Crystal & Space group & Method & Mean atomic volume [Å³/atom] \\
\hline
Ga$_{2}$Cu$_{2}$Dy & No. 139 & DFT (PBEsol) & 16.8 \\